[r²SCAN+rVV10] K2CaUSe4 [P2/m]: E_form = -1.8 eV per atom
[r²SCAN+rVV10] Cs5AcO4 [C2/m]: E_form = -1.8 eV per atom